At the PET-OMat-S (machine-learned potential) level, a (11$\bar{2}$0) slab of IrCr [P$\bar{6}$m2, hexagonal] (6.6 Å film) shows a γ$_{surf}$ of 2.88 J/m2.